Calculated properties

Compound  Symmetry  Case  Functional  Remark  Result
P-4m2 phase of GaAlAs$_2$ with silicon substituted for 3.12% of its arsenic atoms (6.8×10²⁰ dopants per cm³)  -  ordered alloy, periodic array of neutral dopants, at the undoped r2SCAN lattice, no spin-orbit coupling  r2SCAN meta-GGA  not checked against measurements  dopant scattering strength for holes 0.21 eV from the band edge at scattering vector 0.55 Å⁻¹, as rms matrix element times cell volume 11 eV Å³
beta-Ga2O3  C2/m  Fe on Ga's site next to Sn on Ga's site, charge +1, spin 5/2, on the Ga site with 6 O at a mean 2.00 Å and the Ga site with 6 O at a mean 2.00 Å, about C1 symmetry, nucleus: Ga with 4 O at 1.83 to 1.86 Å, 3.26 Å from the atom with the most spin  r2SCAN on HSE06 geometries  the isotropic part lacks core polarization; in a test radical the isotropic part was over 25% off the all-electron value  gallium-69 contact hyperfine constant 6.14 MHz; b(⁶⁹Ga) (axial hf term, A∥ = a + 2b) 0.84 MHz
reaction Pt(CH3)2(Cp)* → Pt(CH3)2* + (Cp)* on Pt(111)  -  -  optB88-vdW//rev-vdW-DF2  the same calculation in rev-vdW-DF2 missed its lab check; an adsorbate's ring lies on the surface, and has nearly left its metal  forward barrier E$_a$,fwd, referenced to the adsorbed reactant 0.33 eV
SiO$_2$/4H-SiC (polar faces)  -  C atom (bonded to 1 C at 1.52 Å and 3 Si at 1.97 to 1.98 Å; 1.6 Å from the defect's centre; 5.9 Å into the 4H-SiC from the interface at the C face (000-1) of 4H-SiC) at a Si vacancy (charge +2; 6.4 Å into the 4H-SiC from the interface at the C face (000-1) of 4H-SiC) in a stack  r2SCAN ΔSCF on HSE06 geometries  atoms' shifts narrowly missed their lab check; one small model of the interface; atoms move off their sites  ΔE$_B$(C 1s) relative to the mean E$_B$ inside the 4H-SiC without the defect 1.80 eV
CuAu-I ordered GaInAs$_2$  -  complex of Zn replacing Ga and Si replacing In, In and Ga in alternate (001) planes (the real alloy is mostly random), charge 0, C1 symmetry, local vibrational mode: the 2nd highest of 3  r2SCAN meta-GGA  -  change in harmonic wavenumber when the defect's silicon-28 atom is replaced by silicon-30 -9.6 cm⁻¹
a-HfO$_2$ with OH coverage of 6.7 nm⁻²  -  surface O atom (bonded to H and Hf, and to Hf of the adsorbate; donating an H bond to O; 2.7 Å below the adsorbate-free surface's top heavy atom) beside the adsorbed product of the step O-H* + O-HfCl3* → (O)2HfCl2* + HCl (earlier: HfCl4 binds at O-H and loses Cl as HCl), coverage 0.84 per nm²  PBEsol ΔSCF on r2SCAN+rVV10 geometries  its lab check passed, but had no case like this; one small patch, and a learned potential made the glass; the product may have lower forms  E$_B$(O 1s) (adsorbate-free surface E$_{vac}$ = 0, calibrated to one experimental line) 535.57 eV; oxygen 1s core-electron binding energy shift (ΔCEBE) from the same level in the substrate 1.06 eV
bare Ta(110) surface  -  C atom (in C8H13Pt; bonded to H and 2 C, and to 2 Ta of the surface) of reacted Pt(MeCp)Me3 (split into C8H13Pt (on Ta) and CH3 (on Ta)), coverage 0.81 per nm²  RPBE ΔSCF on r2SCAN+rVV10 geometries  not checked against measurements; other products may be lower  core-level C 1s binding-energy shift (relative to C bonded to H, 2 C and Pt in gaseous Pt(MeCp)Me3, C-C 1.43 Å, C-Pt 2.33 Å, after adding the adsorbate-free surface's work function) -1.19 eV
amorphous In-Ga oxide (In:Ga = 2:1)  -  In atom (bonded to 6 O at 2.12 to 2.40 Å), defect-free, quenched sample 8  r2SCAN meta-GGA  such values missed their lab check, which had only other elements; a learned potential made the glass  indium-115 quadrupolar coupling C_Q 141 MHz; quadrupolar asymmetry 0.87
CdMg$_3$Te$_4$  P$\bar{4}$3m  As replacing Cd, an ordered alloy  HSE06 hybrid DFT  -  As–Te nearest-neighbour bond length for charge +1 2.76 Å; arsenic displacement from the lattice site in the +1 charge state 0.01 Å; As–Te nearest-neighbour bond length for charge 0 2.78 Å; arsenic displacement from the lattice site in the 0 charge state 0.65 Å; As–Te nearest-neighbour bond length for charge -1 2.80 Å; arsenic displacement from the lattice site in the -1 charge state 1.15 Å
amorphous oxide with a metal composition of In:Ga:Zn = 3:2:1  -  Zn atom (bonded to 4 O at 1.88 to 2.19 Å), defect-free, quenched sample 7  HSE06 on r2SCAN geometries  such values missed their lab check; a learned potential made the glass  C_Q(⁶⁷Zn) 32.9 MHz
HI adsorbed on Si-terminated NiSi2(111) precovered with 15.6 Si per nm²  -  1.15 nm² cell  optB88-vdW//rev-vdW-DF2  the same calculation in rev-vdW-DF2 missed its lab check on clean surfaces; an adsorbed state may be short-lived  adsorbate binding energy (negative = attractive) -0.28 eV; weakening of adsorption relative to the clean surface (positive if weaker) 0.04 eV
a shorted capacitor of wurtzite Al0.67Sc0.33N (0001) between Ir-ended IrAl(001) electrodes  -  8 cation planes thick, ordered alloy with zigzag chains of the rarer cation, CsCl-type IrAl strained to fit the film, abrupt single-domain model, polarized from bottom to top, with one N moved from the film's outermost layer into the electrode at the top interface, one per 83 Å², neutral cell, planes counted from the interface that the polarization points away from  r2SCAN+rVV10  not checked against measurements; the electrode is strained by up to 5.7%  average Bader charge of the cations in cation plane 7 2.22 e; average Bader charge of the cations in cation plane 8 2.12 e
diamond(100)-(2×1), with one H on each dimer atom  -  recoil ejection of H from the surface, kick along the outward normal to the H atom, which has 1 H-C bond to the surface and is outermost, 1.01 nm² cell at 0 K  r2SCAN meta-GGA  this method missed its lab check on differences between elements' cohesive energies  single-point removal energy of neutral H with no geometry optimization 4.62 eV
SiH$_3$N(CH$_3$)$_2$* → N(CH$_3$)$_2$* + SiH$_3$* on O-precovered, Si-terminated Mo$_3$Si(110) (16.3 O/nm²)  -  1.35 nm² cell  rev-vdW-DF2  the barrier may be too high, as the path starts above the reactants' lowest state; the surface itself rearranges; counts from the reactant's rearranged layer; the top may be too high, as its layer is in a higher form than the reactant's; the search may have missed a lower arrangement of the layer; may include a further rebuilding of the surface  breaking N-Si bond distance at the TS 2.43 Å; rigid-slab imaginary frequency at the first-order saddle point, given as a positive number 100 cm⁻¹; net Bader charge of the adsorbate at the transition state -0.19 e; ZPE difference between transition state and initial state -0.05 eV
H$_3$PO$_4$-induced splitting of Y(OH)$_2$(H$_2$O)-OY(OH)$_2$(H$_2$O) (Y$_2$O$_3$ model cluster) at its Y–O bond under aqueous conditions  -  3 further explicit waters, etchant at 1 mol/L, a path on which the metal first binds the new group  r2SCAN-D4/SMD//B3LYP-D4  this method missed its lab check; the metal has fewer neighbors than in many solids, so may react far more easily than its film; the metal may hold too few waters; ωB97M-V's barriers on metals are below measured ones; forms with a further bridge, which can be much lower, were left out  ΔG‡ at 25 °C (maximum rise in G from the reactants or any prior on- or off-path minimum) 47.3 kJ/mol
Co(Me-amd)2 adsorbed on Co(0001)  -  Me-amd: N,N'-dimethylacetamidinate  detailed balance with unit sticking on optB88-vdW//rev-vdW-DF2  the same calculation in rev-vdW-DF2 missed its lab check on binding energies  log10 k$_{des}$(400 °C) in s⁻¹ -0.5